Computed values

Formula  Space group  Case  Functional  Remark  Seebeck coefficient at 600 K (doping 1e+18 per cm³) [μV/K]  Seebeck coefficient at 600 K (doping 1e+19 per cm³) [μV/K]  Seebeck coefficient at 600 K (doping 1e+20 per cm³) [μV/K]  Seebeck coefficient at 600 K (doping 1e+21 per cm³) [μV/K]
AgMg2InS4  I-42m  holes  HSE06+SOC  -  765  566  370  187
rhombohedral Zn4KP3  R-3m, no. 166  holes  r2SCAN+SOC  The undoped crystal's own electrons and holes change the coefficient by 10 μV/K or more up to 10¹⁸ per cm³ at 600 K and up to 10¹⁹ at 900 K, and the second set's often at heavier doping and lower temperature too. Those values, of which some even have their sign reversed, hang on the gap, and on giving electrons and holes the same relaxation time. r2SCAN usually makes a gap too narrow. HSE06 gives these bands a gap of 1.17 eV  553  393  201  50